Relaxed structures from a DFT study of these cases:
- the reaction La* + en(g) → La(en)* (en = ethylenediamine) at a top La atom (originally bonded to 8 Cl) on LaCl3(10-10)
- the reaction La(en)* + 3 Cl* → La vacancy + LaCl3(en)(g) (en = ethylenediamine) at a top La atom (originally bonded to 8 Cl) on LaCl3(10-10)
- the reaction La* + 3 Cl* → La vacancy + LaCl3(g) at a top La atom (originally bonded to 8 Cl) on LaCl3(10-10)
- the reaction La* + 3 Cl* + en(g) → La vacancy + LaCl3(en)(g) (en = ethylenediamine) at a top La atom (originally bonded to 8 Cl) on LaCl3(10-10)
- the etch reaction LaCl3(s) + en(g) → LaCl3(en)(g) (en = ethylenediamine) of bulk LaCl3 (P63/m)
- a top La atom (originally bonded to 8 Cl) carrying 1 en (en = ethylenediamine) on LaCl3(10-10)

They can include metastable forms and reference structures, such as a clean host or a free molecule. Learned potentials proposed many of the starting structures, and made any amorphous part.

A slab (C2Cl72H8La24N2), relaxed in r2SCAN+rVV10 with the first 24 atoms held:
108
Lattice="14.9225 0 0 7.4612 13.1115 0 0 0 32.5" pbc="T T F"
Cl 4.605 1.092 6.001
Cl 12.065 1.092 6
Cl 4.604 5.463 6
Cl 12.065 5.463 6
Cl 12.065 9.834 6
Cl 19.526 9.833 6.001
Cl 1.692 1.092 7.381
Cl 9.152 1.092 7.381
Cl 9.153 5.463 7.381
Cl 16.614 5.463 7.381
Cl 9.153 9.833 7.381
Cl 16.614 9.833 7.381
La 3.735 3.277 7.649
La 11.196 3.277 7.649
La 11.196 7.648 7.649
La 18.657 7.647 7.649
La 11.196 12.018 7.649
La 18.657 12.018 7.649
Cl 6.613 3.278 7.957
Cl 14.074 3.277 7.956
Cl 6.613 7.648 7.957
Cl 14.074 7.648 7.956
Cl 14.074 12.018 7.957
Cl 21.535 12.018 7.956
Cl 4.504 1.088 9.486
Cl 11.953 1.092 9.476
Cl 4.496 5.453 9.488
Cl 11.956 5.472 9.488
Cl 11.964 9.84 9.484
Cl 19.415 9.831 9.478
La 7.44 1.083 9.781
La 14.88 1.082 9.767
La 7.428 5.459 9.767
La 14.886 5.467 9.757
La 7.418 9.838 9.77
La 14.902 9.846 9.777
Cl 1.926 3.265 9.97
Cl 9.401 3.273 9.976
Cl 9.39 7.656 9.974
Cl 16.861 7.655 9.971
Cl 9.389 12.017 9.972
Cl 16.871 12.021 9.972
Cl 6.308 3.248 11.387
Cl 13.715 3.27 11.359
Cl 6.264 7.645 11.37
Cl 13.767 7.686 11.374
Cl 13.78 12.022 11.403
Cl 21.164 12.017 11.383
Cl 16.086 5.451 12.43
Cl 1.11 1.055 12.475
Cl 8.677 1.062 12.522
Cl 8.627 5.471 12.46
Cl 8.57 9.864 12.475
Cl 16.135 9.87 12.514
Cl 5.517 5.414 13.833
Cl 12.961 5.524 13.789
Cl 5.546 1.062 13.903
Cl 12.932 1.1 13.92
Cl 20.387 9.815 13.904
Cl 12.995 9.87 13.897
La 14.909 3.281 14.021
La 7.505 3.271 14.089
La 7.438 7.656 14.061
La 14.959 7.653 14.071
La 7.372 12.01 14.125
La 14.982 12.017 14.154
Cl 2.925 3.189 14.308
Cl 17.871 7.57 14.347
Cl 10.383 7.737 14.307
Cl 10.416 3.329 14.406
Cl 10.357 12.025 14.367
Cl 17.816 12.019 14.777
Cl 15.743 5.42 15.814
Cl 0.755 1.091 15.919
Cl 8.277 5.499 15.863
Cl 8.244 9.84 15.905
Cl 8.306 1.165 15.984
Cl 15.742 9.757 15.966
La 3.701 5.348 16.136
La 11.159 5.593 16.113
La 3.678 1.063 16.178
La 11.145 9.867 16.183
La 18.633 9.608 16.336
La 11.263 1.287 16.389
Cl 13.231 3.48 16.411
Cl 5.74 3.243 16.476
Cl 5.755 7.536 16.481
Cl 13.201 7.666 16.454
Cl 13.21 12.024 16.522
Cl 20.551 11.965 16.574
Cl 2.792 3.182 17.834
Cl 10.273 7.731 17.831
Cl 10.333 3.625 17.939
Cl 17.718 7.27 17.861
Cl 10.261 12.027 17.861
H 13.723 1.089 18.302
H 17.386 12.588 18.498
N 10.074 0.487 18.578
H 9.157 0.923 18.611
N 12.768 1.336 18.551
H 12.79 2.308 18.849
Cl 18.138 10.516 18.779
H 19.897 12.549 19.352
C 12.276 0.476 19.644
C 10.799 0.733 19.845
H 10.634 1.775 20.127
H 10.421 0.095 20.648
H 12.817 0.653 20.579

A slab (C2Cl72H8La24N2), relaxed in r2SCAN+rVV10 with the first 24 atoms held:
108
Lattice="14.9225 0 0 7.4612 13.1115 0 0 0 32.5" pbc="T T F"
Cl 4.605 1.092 6.001
Cl 12.065 1.092 6
Cl 4.604 5.463 6
Cl 12.065 5.463 6
Cl 12.065 9.834 6
Cl 19.526 9.833 6.001
Cl 1.692 1.092 7.381
Cl 9.152 1.092 7.381
Cl 9.153 5.463 7.381
Cl 16.614 5.463 7.381
Cl 9.153 9.833 7.381
Cl 16.614 9.833 7.381
La 3.735 3.277 7.649
La 11.196 3.277 7.649
La 11.196 7.648 7.649
La 18.657 7.647 7.649
La 11.196 12.018 7.649
La 18.657 12.018 7.649
Cl 6.613 3.278 7.957
Cl 14.074 3.277 7.956
Cl 6.613 7.648 7.957
Cl 14.074 7.648 7.956
Cl 14.074 12.018 7.957
Cl 21.535 12.018 7.956
Cl 4.503 1.092 9.485
Cl 11.953 1.092 9.472
Cl 4.5 5.456 9.486
Cl 11.955 5.466 9.485
Cl 11.961 9.841 9.485
Cl 19.416 9.83 9.485
La 7.437 1.092 9.783
La 14.883 1.091 9.77
La 7.433 5.453 9.77
La 14.883 5.455 9.764
La 7.422 9.841 9.766
La 14.895 9.843 9.768
Cl 1.93 3.271 9.97
Cl 9.403 3.271 9.973
Cl 16.854 7.645 9.972
Cl 9.393 7.651 9.974
Cl 9.391 12.024 9.97
Cl 16.864 12.026 9.973
Cl 6.307 3.264 11.397
Cl 13.716 3.258 11.372
Cl 6.282 7.631 11.371
Cl 13.742 7.667 11.365
Cl 13.769 12.033 11.397
Cl 21.177 12.038 11.376
Cl 16.06 5.429 12.45
Cl 1.128 1.089 12.483
Cl 8.653 1.092 12.522
Cl 8.656 5.443 12.478
Cl 8.594 9.871 12.457
Cl 16.117 9.854 12.475
Cl 12.947 5.473 13.808
Cl 20.41 9.829 13.821
Cl 5.543 1.093 13.922
Cl 5.526 5.426 13.861
Cl 12.983 9.872 13.86
Cl 12.943 1.093 13.996
La 14.935 7.643 14.04
La 7.476 7.657 14.045
La 7.511 3.276 14.123
La 14.876 3.256 14.086
La 7.408 12.046 14.099
La 14.973 12.018 14.122
Cl 17.868 7.568 14.292
Cl 10.405 7.732 14.293
Cl 2.923 3.24 14.357
Cl 10.379 12.056 14.36
Cl 10.383 3.216 14.569
Cl 17.843 12.078 14.57
Cl 0.8 1.096 15.943
Cl 8.289 5.525 15.872
Cl 15.731 5.452 15.86
Cl 8.264 9.848 15.871
Cl 15.746 9.765 15.864
Cl 8.251 1.092 16.06
La 11.184 5.584 16.123
La 18.642 9.71 16.127
La 3.688 1.093 16.195
La 3.694 5.42 16.158
La 11.152 9.878 16.16
Cl 5.753 7.607 16.437
Cl 13.215 7.688 16.432
Cl 5.745 3.291 16.5
Cl 13.194 3.362 16.486
Cl 13.204 12.006 16.5
Cl 20.638 11.954 16.523
La 11.109 1.1 16.625
Cl 17.752 7.528 17.823
Cl 10.296 7.763 17.824
Cl 2.818 3.254 17.862
Cl 10.277 12.044 17.864
Cl 10.391 3.83 18.061
Cl 17.8 11.437 18.058
H 13.463 0.777 18.628
N 12.564 1.223 18.796
N 9.736 1.098 18.943
H 9.035 1.83 18.889
H 12.754 2.214 18.923
H 9.251 0.207 18.968
H 19.319 12.697 19.878
C 11.925 0.666 20.006
C 10.546 1.275 20.167
H 10.642 2.348 20.34
H 12.516 0.867 20.905
H 10.056 0.841 21.043

A slab (C2Cl72H8La24N2), relaxed in r2SCAN+rVV10 with the first 24 atoms held:
108
Lattice="14.9225 0 0 7.4612 13.1115 0 0 0 32.5" pbc="T T F"
Cl 4.605 1.092 6.001
Cl 12.065 1.092 6
Cl 4.604 5.463 6
Cl 12.065 5.463 6
Cl 12.065 9.834 6
Cl 19.526 9.833 6.001
Cl 1.692 1.092 7.381
Cl 9.152 1.092 7.381
Cl 9.153 5.463 7.381
Cl 16.614 5.463 7.381
Cl 9.153 9.833 7.381
Cl 16.614 9.833 7.381
La 3.735 3.277 7.649
La 11.196 3.277 7.649
La 11.196 7.648 7.649
La 18.657 7.647 7.649
La 11.196 12.018 7.649
La 18.657 12.018 7.649
Cl 6.613 3.278 7.957
Cl 14.074 3.277 7.956
Cl 6.613 7.648 7.957
Cl 14.074 7.648 7.956
Cl 14.074 12.018 7.957
Cl 21.535 12.018 7.956
Cl 4.5 1.092 9.486
Cl 11.957 1.092 9.48
Cl 4.498 5.458 9.485
Cl 11.958 5.464 9.485
Cl 11.959 9.838 9.485
Cl 19.419 9.831 9.485
La 7.433 1.092 9.778
La 14.886 1.092 9.766
La 7.43 5.456 9.772
La 14.886 5.463 9.764
La 7.425 9.833 9.766
La 14.892 9.84 9.771
Cl 1.931 3.276 9.969
Cl 9.401 3.276 9.971
Cl 9.395 7.648 9.97
Cl 16.856 7.648 9.969
Cl 9.392 12.019 9.97
Cl 16.863 12.021 9.971
Cl 6.302 3.269 11.396
Cl 13.731 3.269 11.38
Cl 6.285 7.637 11.377
Cl 13.745 7.659 11.373
Cl 13.764 12.026 11.397
Cl 21.192 12.025 11.382
Cl 1.151 1.091 12.469
Cl 8.654 1.091 12.49
Cl 8.642 5.457 12.475
Cl 16.086 5.457 12.456
Cl 8.624 9.839 12.461
Cl 16.102 9.839 12.473
Cl 12.969 5.484 13.848
Cl 5.545 1.089 13.905
Cl 5.528 5.442 13.883
Cl 20.435 9.814 13.855
Cl 12.986 9.854 13.882
Cl 12.975 1.091 13.957
La 7.523 3.269 14.112
La 14.926 3.286 14.068
La 7.48 7.644 14.071
La 14.94 7.649 14.066
La 7.463 12.011 14.073
La 14.985 12.025 14.115
Cl 17.877 7.623 14.347
Cl 10.415 7.671 14.35
Cl 2.951 3.266 14.361
Cl 10.423 3.275 14.434
Cl 10.41 12.028 14.367
Cl 17.887 12.021 14.427
Cl 0.839 1.092 15.881
Cl 8.289 5.488 15.902
Cl 15.764 5.466 15.878
Cl 8.302 9.829 15.887
Cl 15.745 9.797 15.891
Cl 8.326 1.094 15.954
La 3.722 1.095 16.19
La 3.715 5.451 16.186
La 11.168 5.494 16.182
La 11.177 9.84 16.186
La 18.627 9.799 16.182
La 11.246 1.09 16.393
Cl 5.753 3.276 16.491
Cl 13.226 3.375 16.456
Cl 5.755 7.639 16.465
Cl 13.214 7.651 16.464
Cl 20.694 11.929 16.478
Cl 13.208 12.017 16.5
Cl 17.763 7.603 17.85
Cl 2.819 3.258 17.853
Cl 10.301 3.415 17.922
Cl 10.304 7.69 17.855
Cl 17.693 11.862 17.879
Cl 10.263 12.036 17.865
H 14.362 1.188 18.135
N 12.373 0.941 18.748
C 13.761 1.377 19.027
H 19.81 13.054 18.969
H 13.775 2.452 19.201
H 7.446 12.021 19.197
H 11.742 1.391 19.407
N 21.72 12.293 19.929
C 14.364 0.615 20.196
H 15.392 0.972 20.348
H 7.036 11.751 20.749
H 13.803 0.831 21.111

A molecule (C2Cl3H8LaN2), relaxed in r2SCAN+rVV10:
16
C2Cl3H8LaN2
La -0.586 1.468 1.521
Cl -2.969 0.442 0.991
Cl 0.121 3.806 0.493
Cl 0.7 0.772 3.734
N -0.124 0.935 -1.047
C -0.101 -0.497 -1.388
C 0.774 -1.231 -0.391
N 0.255 -1.002 0.966
H 0.736 1.398 -1.328
H -0.868 1.415 -1.543
H -1.127 -0.865 -1.315
H 0.252 -0.685 -2.406
H 0.829 -2.292 -0.652
H 1.792 -0.834 -0.429
H 0.913 -1.291 1.683
H -0.596 -1.54 1.111
